Calculated properties

[r2SCAN+rVV10] WPtS3Se (Cm, #8): average distance from the W site to its 6 nearest neighbors = 2.460 angstrom